crystal	symmetry	system	measured	method	theoretical band gap E_g [eV]
Cd₆Te₅Se	Cm, no. 8	-	-	DFT-r2SCAN	0.98
Ca4Ga2Al	R-3m	-	-	DFT-HSE06	0.00
argutite (germanium dioxide)	-	-2% uniaxial strain along [110]	unstrained GeO2 (rutile, P42/mnm): band gap = 4.68 eV	DFT-r2SCAN	2.64
PbSi₇	P3m1, no. 156	-	-	DFT-HSE06	0.00
Ba₂Pt₂RhAuB₄	C222, no. 21	-	-	DFT-HSE06	0.00
WPtS₃Se	Cm, no. 8	-	-	r²SCAN+rVV10	0.00
Sc₃Si	Pm3̄m, no. 221	-	-	DFT-PBEsol	0.00
MnPtO₃	R3̄, no. 148	-	-	DFT-HSE06	2.97